Relaxed structures from a DFT study of interstitial Be at the Ga core of the 30° Shockley partial in GaSb (F-43m)

They can include metastable forms and reference structures, such as a clean host or a free molecule. Learned potentials proposed many of the starting structures, and made any amorphous part.

The defect in the dipole's cell (BeGa288Sb288), relaxed in r2SCAN:
577
Lattice="23.1983 -21.2788 1.0439 21.9976 21.2788 -0.9209 0 0 17.3492" pbc="T T T"
Sb 13.516 10.196 -0.388
Ga 31.08 11.056 -0.308
Sb 18.608 6.639 -0.195
Sb 26.132 6.622 -0.165
Ga 21.119 7.514 -0.16
Ga 28.628 7.498 -0.222
Sb 28.597 10.149 -0.222
Sb 21.091 10.169 -0.166
Ga 23.598 11.046 -0.164
Ga 16.043 11.067 -0.23
Sb 16.068 13.731 -0.187
Ga 26.098 14.586 -0.156
Ga 18.674 3.986 -0.129
Sb 23.599 13.702 -0.12
Ga 18.591 14.605 -0.119
Sb 26.128 17.243 -0.073
Sb 18.621 17.262 0.018
Ga 21.156 18.152 0.012
Sb 14.019 -0.478 0.147
Ga 16.462 0.455 0.053
Ga 14.037 -3.141 0.303
Sb 34.179 -3.867 0.399
Ga 11.611 -6.828 0.503
Ga 34.197 -6.549 0.515
Sb 11.631 -4.214 0.513
Sb 9.083 -7.59 0.647
Ga 6.614 -3.131 0.778
Sb 6.654 -0.451 0.937
Ga 36.728 -3.078 1.058
Ga 4.218 0.483 1.053
Sb 44.603 -0.459 1.194
Ga 42.127 0.439 1.261
Sb 4.57 3.125 1.306
Sb 36.969 -0.417 1.367
Ga 7.124 3.995 1.373
Sb 7.181 6.658 1.473
Ga 37.314 4.066 1.603
Sb 37.353 6.703 1.648
Ga 9.716 7.513 1.686
Ga 12.251 11.121 1.75
Sb 12.361 3.052 1.828
Sb 34.829 3.226 1.79
Ga 32.368 7.546 1.804
Sb 32.346 10.188 1.832
Ga 14.867 3.985 1.945
Sb 14.813 6.646 1.86
Sb 29.891 6.626 1.938
Sb 17.318 10.179 1.944
Sb 10.371 -0.672 2.005
Ga 29.95 3.969 1.998
Sb 22.376 6.625 2.016
Ga 17.333 7.521 1.958
Ga 24.878 7.504 2.005
Sb 24.846 10.157 2.001
Ga 27.345 11.034 1.955
Ga 19.833 11.058 2
Sb 19.846 13.716 2.047
Sb 27.336 13.686 1.992
Sb 32.504 -0.434 2.069
Sb 19.943 3.093 2.063
Sb 27.464 3.086 2.056
Ga 22.445 3.972 2.072
Ga 22.357 14.597 2.061
Ga 24.917 18.153 2.123
Sb 25.136 -0.453 2.202
Ga 20.096 0.444 2.235
Ga 27.632 0.435 2.159
Sb 22.413 17.254 2.155
Ga 25.244 -3.106 2.346
Ga 32.591 -3.076 2.348
Sb 17.608 -0.447 2.283
Ga 12.737 0.444 2.259
Sb 20.267 -18.172 2.383
Ga 22.768 -17.268 2.351
Sb 22.831 -14.613 2.428
Ga 25.341 -13.729 2.438
Sb 20.321 -7.523 2.448
Ga 22.821 -6.641 2.428
Sb 22.748 -3.987 2.354
Sb 30.15 -4.005 2.353
Ga 17.748 -3.1 2.388
Ga 17.849 -13.706 2.49
Sb 17.85 -11.057 2.516
Sb 25.358 -11.073 2.464
Ga 20.347 -10.175 2.467
Ga 27.87 -10.195 2.508
Sb 27.849 -7.541 2.473
Ga 15.312 -6.662 2.534
Ga 30.357 -6.649 2.538
Sb 15.27 -4.007 2.48
Ga 34.83 0.686 2.503
Ga 10.339 -3.261 2.617
Sb 32.94 -11.083 2.675
Ga 12.85 -10.225 2.661
Sb 12.834 -7.583 2.695
Sb 35.48 -7.472 2.722
Ga 7.829 -6.716 2.831
Sb 7.845 -4.072 2.892
Ga 38.01 -6.619 3.015
Ga 8.115 0.457 2.995
Ga 40.531 -3.133 3.247
Sb 3.055 -0.456 3.227
Sb 37.958 -3.973 3.285
Ga 0.582 0.459 3.296
Sb 40.887 -0.475 3.414
Ga 38.436 0.449 3.428
Sb 8.435 3.075 3.527
Sb 38.545 3.115 3.716
Ga 36.113 7.551 3.844
Ga 11 3.894 3.92
Sb 10.998 6.587 3.886
Sb 13.524 10.198 3.941
Ga 33.644 4.127 3.985
Sb 33.601 6.742 3.982
Ga 13.517 7.516 4.001
Ga 31.096 11.048 4.023
Sb 18.601 6.632 4.143
Ga 28.637 7.512 4.111
Sb 28.601 10.163 4.112
Ga 16.05 11.067 4.101
Sb 16.075 13.731 4.14
Sb 16.151 3.096 4.157
Sb 23.713 3.087 4.25
Sb 31.218 3.073 4.152
Ga 18.667 3.976 4.211
Ga 26.205 3.969 4.22
Sb 26.142 6.623 4.169
Ga 21.113 7.511 4.177
Sb 21.091 10.167 4.169
Ga 23.598 11.05 4.174
Sb 23.609 13.708 4.215
Ga 18.597 14.604 4.224
Ga 26.113 14.594 4.179
Ga 31.334 0.389 4.288
Sb 18.66 17.264 4.331
Sb 26.164 17.254 4.259
Ga 21.176 18.156 4.336
Sb 28.84 -0.452 4.38
Sb 21.392 -0.45 4.388
Ga 23.879 0.436 4.362
Ga 16.292 0.451 4.422
Sb 24.004 -18.156 4.514
Ga 26.526 -17.254 4.527
Sb 26.502 -3.997 4.542
Sb 33.978 -3.743 4.511
Ga 21.496 -3.102 4.517
Sb 13.791 -0.473 4.541
Ga 19.034 -17.261 4.566
Sb 19.085 -14.607 4.641
Sb 26.601 -14.596 4.61
Ga 21.585 -13.72 4.605
Sb 21.595 -11.064 4.634
Ga 24.1 -10.183 4.63
Sb 24.077 -7.528 4.608
Ga 26.586 -6.651 4.63
Ga 19.07 -6.645 4.62
Sb 19.008 -3.992 4.554
Ga 14.007 -3.123 4.642
Ga 28.997 -3.101 4.555
Ga 29.126 -13.708 4.674
Sb 29.164 -11.041 4.69
Ga 16.602 -10.186 4.699
Sb 16.579 -7.536 4.688
Sb 31.71 -7.444 4.737
Sb 14.118 -11.094 4.795
Ga 31.691 -10.135 4.809
Ga 11.547 -6.653 4.848
Ga 34.238 -6.46 4.826
Sb 11.523 -3.982 4.862
Sb 9.075 -7.581 4.981
Ga 35.013 0.617 4.984
Ga 6.673 -3.142 5.108
Sb 6.921 -0.475 5.212
Ga 4.423 0.458 5.341
Be 35.074 -1.817 5.603
Sb 44.511 -0.453 5.563
Ga 42.031 0.456 5.645
Sb 4.601 3.117 5.632
Ga 36.861 -3.205 5.689
Sb 37.359 -0.491 5.683
Ga 7.142 3.992 5.69
Sb 7.199 6.66 5.796
Ga 37.335 4.029 5.916
Sb 37.356 6.673 5.988
Ga 9.73 7.525 6.011
Sb 34.886 3.086 6.055
Ga 12.265 11.153 6.065
Sb 12.322 3.033 6.183
Sb 14.8 6.629 6.2
Ga 32.36 7.558 6.176
Sb 32.343 10.197 6.184
Ga 14.846 3.961 6.289
Ga 29.942 3.971 6.294
Sb 29.885 6.628 6.272
Ga 17.324 7.509 6.296
Ga 24.879 7.502 6.337
Sb 17.314 10.169 6.279
Sb 24.844 10.155 6.336
Ga 19.831 11.048 6.337
Ga 27.342 11.031 6.293
Sb 27.329 13.681 6.336
Sb 32.811 -0.447 6.419
Sb 19.948 3.094 6.397
Sb 27.457 3.084 6.395
Ga 22.448 3.973 6.408
Sb 22.378 6.626 6.35
Sb 19.856 13.707 6.38
Ga 22.365 14.599 6.394
Ga 24.928 18.16 6.447
Ga 20.122 0.445 6.529
Ga 27.584 0.432 6.532
Sb 22.425 17.257 6.485
Sb 17.642 -0.452 6.552
Sb 25.101 -0.458 6.563
Sb 20.249 -18.159 6.726
Ga 22.758 -17.262 6.693
Sb 22.747 -3.991 6.702
Ga 17.748 -3.105 6.712
Ga 25.244 -3.11 6.698
Sb 22.828 -14.607 6.767
Ga 17.848 -13.719 6.827
Ga 25.338 -13.717 6.777
Sb 25.365 -11.061 6.802
Ga 20.345 -10.181 6.809
Ga 27.882 -10.181 6.848
Sb 20.317 -7.527 6.794
Sb 27.874 -7.523 6.812
Ga 22.818 -6.645 6.772
Sb 15.27 -4.011 6.798
Sb 30.293 -3.979 6.766
Ga 32.806 -3.117 6.815
Ga 12.567 0.427 6.759
Sb 17.847 -11.067 6.859
Ga 15.317 -6.665 6.858
Ga 30.393 -6.636 6.886
Sb 32.954 -11.067 7.003
Ga 12.848 -10.228 6.961
Sb 12.837 -7.587 6.958
Sb 35.496 -7.427 7.055
Ga 10.305 -3.257 7.14
Ga 7.822 -6.727 7.174
Sb 7.819 -4.087 7.265
Ga 38.057 -6.666 7.379
Sb 3.112 -0.448 7.484
Ga 7.941 0.484 7.5
Ga 40.766 -3.098 7.624
Ga 0.636 0.46 7.571
Sb 38.301 -4.034 7.676
Sb 10.291 -0.665 7.751
Sb 40.772 -0.431 7.818
Sb 8.395 3.098 7.882
Ga 38.274 0.52 7.995
Sb 38.52 3.165 8.098
Sb 10.987 6.596 8.225
Ga 36.11 7.555 8.177
Ga 10.978 3.908 8.266
Ga 33.655 3.967 8.277
Sb 33.634 6.633 8.289
Ga 13.509 7.524 8.332
Sb 13.518 10.206 8.271
Ga 28.627 7.497 8.447
Sb 28.594 10.15 8.449
Ga 16.057 11.039 8.449
Ga 31.077 11.058 8.359
Sb 16.168 3.093 8.491
Sb 31.183 3.098 8.468
Ga 18.671 3.987 8.544
Sb 18.607 6.639 8.479
Sb 26.13 6.621 8.507
Ga 21.117 7.514 8.513
Sb 21.09 10.168 8.508
Ga 23.596 11.048 8.51
Sb 16.098 13.695 8.499
Ga 26.098 14.59 8.519
Ga 31.434 0.456 8.579
Sb 23.707 3.085 8.589
Ga 26.201 3.969 8.558
Sb 23.6 13.704 8.556
Ga 18.617 14.591 8.56
Sb 26.127 17.246 8.604
Sb 28.924 -0.45 8.667
Sb 21.338 -0.449 8.737
Ga 23.829 0.432 8.712
Ga 16.459 0.456 8.725
Sb 18.762 17.245 8.719
Ga 21.256 18.156 8.708
Sb 24.015 -18.157 8.841
Sb 14.017 -0.479 8.819
Ga 19.033 -17.262 8.923
Ga 26.536 -17.259 8.851
Sb 26.604 -14.602 8.937
Ga 21.583 -13.72 8.946
Sb 24.09 -7.523 8.944
Sb 18.991 -3.988 8.893
Sb 26.53 -3.986 8.883
Ga 21.482 -3.101 8.856
Ga 29.038 -3.099 8.917
Sb 19.082 -14.606 8.986
Ga 29.13 -13.728 9.004
Sb 21.601 -11.064 8.972
Sb 29.161 -11.062 9.026
Ga 16.589 -10.189 9.036
Ga 24.107 -10.179 8.969
Sb 16.561 -7.536 9.027
Ga 19.054 -6.642 8.959
Ga 26.601 -6.642 8.966
Sb 34.258 -3.881 9.04
Ga 14.029 -3.142 8.974
Sb 14.094 -11.073 9.129
Ga 31.685 -10.172 9.148
Sb 31.695 -7.495 9.087
Ga 11.608 -6.828 9.174
Ga 34.218 -6.557 9.199
Sb 11.623 -4.214 9.183
Sb 9.08 -7.588 9.317
Ga 6.613 -3.129 9.453
Sb 6.655 -0.45 9.61
Ga 36.816 -3.063 9.671
Ga 4.219 0.483 9.726
Sb 44.609 -0.453 9.87
Ga 42.132 0.456 9.937
Sb 4.57 3.125 9.98
Ga 7.125 3.994 10.047
Sb 36.942 -0.408 10.104
Sb 7.183 6.656 10.147
Ga 37.318 4.064 10.306
Sb 37.354 6.7 10.334
Ga 9.719 7.509 10.359
Ga 12.26 11.105 10.421
Sb 12.36 3.052 10.5
Sb 34.839 3.211 10.496
Sb 14.81 6.648 10.529
Ga 32.367 7.545 10.459
Sb 32.344 10.188 10.495
Ga 14.864 3.987 10.616
Sb 29.891 6.624 10.602
Ga 17.334 7.512 10.638
Sb 17.321 10.167 10.629
Ga 27.343 11.037 10.626
Sb 10.37 -0.672 10.678
Sb 19.939 3.095 10.736
Sb 27.464 3.084 10.727
Ga 22.44 3.974 10.744
Ga 29.951 3.967 10.666
Sb 22.374 6.627 10.69
Ga 24.875 7.506 10.677
Sb 24.844 10.159 10.674
Ga 19.836 11.049 10.68
Sb 19.855 13.706 10.732
Sb 27.335 13.688 10.666
Ga 22.365 14.593 10.742
Sb 32.537 -0.445 10.819
Ga 27.625 0.432 10.821
Ga 24.942 18.152 10.818
Sb 25.13 -0.454 10.869
Ga 12.737 0.444 10.932
Ga 20.091 0.447 10.905
Sb 22.448 17.248 10.865
Ga 22.776 -17.261 11.028
Sb 22.753 -3.986 11.031
Ga 25.253 -3.106 11.029
Sb 17.605 -0.445 10.955
Sb 20.274 -18.16 11.066
Sb 22.837 -14.606 11.103
Ga 25.348 -13.721 11.111
Sb 25.369 -11.064 11.139
Ga 20.348 -10.175 11.143
Sb 20.322 -7.523 11.123
Ga 22.823 -6.64 11.103
Sb 30.358 -3.977 11.111
Ga 17.737 -3.099 11.057
Ga 32.885 -3.069 11.148
Ga 17.85 -13.706 11.17
Sb 17.851 -11.058 11.193
Ga 27.885 -10.183 11.182
Sb 27.875 -7.524 11.151
Ga 15.309 -6.662 11.206
Ga 30.391 -6.635 11.228
Sb 15.261 -4.007 11.15
Sb 32.944 -11.09 11.349
Ga 12.848 -10.226 11.332
Ga 10.336 -3.261 11.291
Ga 34.823 0.705 11.347
Sb 12.832 -7.583 11.366
Sb 35.483 -7.496 11.407
Ga 7.828 -6.714 11.503
Sb 7.843 -4.071 11.568
Ga 38.019 -6.659 11.683
Ga 8.115 0.455 11.67
Sb 38.08 -4.001 11.829
Ga 40.631 -3.13 11.889
Sb 3.061 -0.457 11.902
Ga 0.588 0.46 11.97
Sb 40.901 -0.472 12.089
Ga 38.435 0.393 12.187
Sb 8.434 3.072 12.202
Sb 38.545 3.085 12.41
Ga 36.11 7.562 12.521
Ga 11 3.89 12.594
Ga 33.625 4.167 12.65
Sb 10.996 6.581 12.561
Sb 33.59 6.774 12.648
Sb 13.519 10.186 12.622
Ga 13.517 7.508 12.675
Ga 31.096 11.049 12.689
Sb 16.149 3.098 12.83
Sb 31.208 3.088 12.821
Sb 18.601 6.63 12.824
Sb 26.141 6.626 12.839
Ga 28.635 7.516 12.776
Sb 28.6 10.166 12.781
Ga 16.043 11.06 12.78
Sb 16.064 13.725 12.825
Sb 23.709 3.09 12.92
Ga 18.666 3.975 12.889
Ga 26.199 3.972 12.888
Ga 21.113 7.509 12.855
Sb 21.092 10.165 12.85
Ga 23.6 11.047 12.852
Sb 23.612 13.704 12.897
Ga 18.589 14.597 12.899
Ga 26.116 14.592 12.858
Sb 28.8 -0.456 13.047
Ga 23.871 0.441 13.028
Ga 31.269 0.408 12.98
Sb 18.639 17.254 13.024
Sb 26.175 17.251 12.953
Ga 21.162 18.151 13.026
Sb 21.386 -0.448 13.057
Ga 16.292 0.453 13.095
Sb 24.006 -18.157 13.191
Ga 26.527 -17.258 13.202
Sb 18.995 -3.991 13.221
Sb 26.532 -3.994 13.212
Ga 21.479 -3.1 13.179
Ga 29.044 -3.102 13.24
Sb 13.791 -0.471 13.215
Ga 19.026 -17.269 13.251
Sb 19.085 -14.612 13.319
Sb 26.598 -14.601 13.285
Ga 21.585 -13.723 13.28
Ga 29.122 -13.72 13.349
Sb 21.597 -11.066 13.308
Ga 24.103 -10.182 13.303
Sb 24.082 -7.527 13.28
Ga 19.068 -6.643 13.292
Ga 26.591 -6.648 13.302
Ga 14.006 -3.121 13.316
Sb 29.157 -11.056 13.367
Ga 16.602 -10.181 13.372
Sb 16.577 -7.533 13.36
Sb 31.697 -7.494 13.425
Sb 34.252 -3.875 13.413
Sb 14.116 -11.085 13.469
Ga 31.682 -10.171 13.488
Ga 11.547 -6.651 13.52
Ga 34.22 -6.558 13.533
Sb 11.522 -3.981 13.536
Sb 9.075 -7.58 13.652
Ga 6.682 -3.144 13.794
Sb 6.923 -0.476 13.89
Ga 34.901 0.698 13.857
Ga 36.818 -3.095 13.996
Ga 4.423 0.455 14.018
Sb 44.522 -0.458 14.237
Ga 42.046 0.447 14.319
Sb 4.599 3.112 14.308
Sb 37.187 -0.466 14.366
Ga 7.141 3.984 14.366
Sb 7.193 6.649 14.472
Ga 37.347 4.062 14.59
Sb 34.877 3.201 14.739
Sb 37.365 6.699 14.663
Ga 9.724 7.506 14.69
Ga 32.351 7.578 14.848
Ga 12.254 11.106 14.76
Sb 12.322 3.032 14.86
Sb 14.799 6.628 14.879
Sb 29.878 6.644 14.941
Sb 32.339 10.212 14.857
Ga 14.847 3.96 14.965
Ga 29.927 3.993 14.959
Sb 22.381 6.625 15.027
Ga 17.322 7.513 14.974
Ga 24.882 7.5 15.012
Sb 17.309 10.174 14.96
Sb 24.848 10.152 15.012
Ga 27.347 11.027 14.969
Ga 19.828 11.051 15.014
Sb 27.333 13.677 15.013
Sb 32.737 -0.374 15.076
Sb 19.949 3.093 15.073
Sb 27.447 3.093 15.063
Ga 22.449 3.972 15.083
Sb 19.846 13.709 15.061
Ga 22.357 14.596 15.071
Ga 24.914 18.157 15.131
Sb 25.08 -0.455 15.23
Sb 17.643 -0.449 15.227
Ga 20.124 0.445 15.205
Ga 27.556 0.443 15.199
Sb 22.403 17.254 15.174
Ga 25.213 -3.107 15.335
Sb 20.253 -18.166 15.404
Ga 22.76 -17.263 15.37
Sb 22.828 -14.608 15.443
Ga 22.815 -6.644 15.441
Sb 22.726 -3.992 15.356
Sb 30.352 -3.954 15.443
Ga 17.747 -3.102 15.385
Ga 12.568 0.426 15.435
Ga 17.856 -13.704 15.501
Ga 25.338 -13.716 15.452
Sb 17.851 -11.056 15.532
Sb 25.366 -11.059 15.476
Ga 20.348 -10.176 15.482
Ga 27.883 -10.177 15.523
Sb 20.316 -7.524 15.465
Sb 27.878 -7.516 15.485
Ga 15.318 -6.662 15.532
Sb 15.27 -4.008 15.472
Ga 32.873 -3.013 15.482
Ga 12.847 -10.219 15.634
Sb 12.837 -7.58 15.632
Ga 30.395 -6.619 15.559
Sb 32.942 -11.093 15.685
Sb 35.47 -7.495 15.748
Ga 10.314 -3.259 15.818
Ga 7.826 -6.732 15.85
Sb 7.83 -4.091 15.946
Ga 38.001 -6.652 16.033
Sb 38.019 -3.994 16.214
Ga 40.571 -3.127 16.247
Sb 3.112 -0.451 16.162
Ga 0.636 0.456 16.248
Ga 7.942 0.483 16.177
Sb 10.293 -0.665 16.428
Sb 40.784 -0.459 16.48
Ga 38.307 0.484 16.592
Sb 8.396 3.096 16.56
Sb 38.516 3.142 16.754
Ga 36.107 7.572 16.847
Ga 10.979 3.905 16.944
Ga 33.633 4.021 16.946
Sb 10.986 6.592 16.905
Sb 33.624 6.673 16.969
Ga 13.509 7.516 17.016
Sb 31.165 3.136 17.135
Ga 31.377 0.501 17.201
Sb 16.17 3.093 17.167
Ga 26.201 3.97 17.234
Sb 28.888 -0.437 17.331
Sb 23.709 3.084 17.265
Sb 21.339 -0.449 17.414
Ga 23.83 0.432 17.391
Sb 24.014 -18.161 17.517
Ga 26.534 -17.262 17.526
Sb 26.465 -3.994 17.515
Ga 21.482 -3.101 17.525
Ga 28.943 -3.089 17.507
Ga 19.023 -17.268 17.593
Sb 26.601 -14.606 17.613
Ga 21.58 -13.724 17.62
Sb 21.596 -11.068 17.646
Ga 24.101 -10.184 17.642
Sb 24.08 -7.529 17.615
Ga 19.056 -6.64 17.633
Ga 26.587 -6.648 17.632
Sb 18.992 -3.985 17.566
Sb 19.079 -14.611 17.658
Ga 29.126 -13.732 17.678
Sb 29.153 -11.066 17.702
Ga 16.592 -10.182 17.71
Sb 16.563 -7.531 17.702
Sb 14.094 -11.06 17.803
Ga 31.676 -10.176 17.823
Sb 31.682 -7.499 17.759
